Calculated properties

Tm₂CaSe₄ (space group P2/m) by r²SCAN+rVV10 -> ΔEf -2.2 eV per atom
Fe₂BaKO₄ (space group I-4) by DFT (r2SCAN) -> crystallographic density Dx 4.82 g cm⁻³, cohesive energy (E_coh) 4.89 eV per atom
cesium hexachloroantimonate (space group R-3m) by DFT (r2SCAN) -> atomic volume 32 Å3/atom
Hg₃Tl₂Se₃S (space group C2) by r²SCAN+rVV10 -> ΔEf -0.3 eV per atom
HfBi₂O₄Se (space group P4/nbm) by r²SCAN+rVV10 -> calculated smallest direct band-gap energy Eg,dir 1.95 eV
IO3 (space group C2/m) by diffusion Monte Carlo on cohesion (with LDA's fixed nodes) -> cohesive energy E_coh from diffusion quantum Monte Carlo 2.28 eV per atom
SnPtBr₈ (space group P2) by vdW-DF-cx -> atomic volume 29 Å3/atom
ilmenite-type manganese metagermanate, transition: Néel by r²SCAN+U fit to orders, mean field -> Néel temperature in the mean-field approximation from a fit to the energies of magnetic configurations 153 K
InLu₃N₄ (space group Pm-3m) by hybrid DFT (HSE06) -> calculated smallest direct band-gap energy Eg,dir 0.75 eV
GdZnSn (space group P3m1) by DFT (r2SCAN) -> total magnetic moment per atom 2.5 μB per atom
vanadium phosphorus triselenide (space group C2/m) by r²SCAN+rVV10 -> crystallographic density Dx 4.71 g cm⁻³, cohesive energy (E_coh) 3.92 eV per atom
Rb2InPaO5 (space group Ima2) by DFT (r2SCAN) -> ΔEf -2.6 eV per atom
VCrScO₇ (space group P1) by r²SCAN+U -> atomic volume 15 Å3/atom
LaV2Si2C (space group P4/mmm) by DFT (r2SCAN) -> total magnetic moment per atom 0.3 μB per atom
AlBaNaH₆ (space group F-43m) by DFT (r2SCAN) -> atomic volume 14 Å3/atom
Mn3SiN4 (space group I-42m), double counting: following, kelvin: 600 by PBEsol+DMFT at 600 K, paramagnetic -> DMFT-calculated electronic gap of the paramagnet 0.0 eV, largest screened local moment along one axis from paramagnetic DMFT 4.2 μ_B, largest equal-time local moment ⟨m_z²⟩^(1/2) from dynamical mean-field theory (DMFT) 4.27 μ_B
KPb5F11 (space group Amm2) by DFT (r2SCAN) -> total magnetic moment per atom 0.0 μB per atom
molybdenum mononitride (space group R-3m) by DFT (r2SCAN) -> ΔEf -0.5 eV per atom [lab value: MoN (phase not stated): formation enthalpy = -70 kJ/mol]
spinel sodium tungstate by hybrid DFT (HSE06) -> calculated band gap 6.8 eV
NaBeSO₅H (space group P2₁/c) by r²SCAN+rVV10 -> total magnetic moment per atom 0.0 μB per atom
Sr3Ca3P4 (space group P3m1) by LAK -> atomic volume 30 Å3/atom
magnesium cyanamide (space group P6₃/mmc) by DFT (r2SCAN) -> atomic volume 11 Å3/atom
Cr₂LiO₄ (space group Fd-3m) by r²SCAN+U -> total magnetic moment per atom 0.7 μB per atom
Ti₂As (space group I4/mmm) by DFT (r2SCAN) -> incompressibility 144 GPa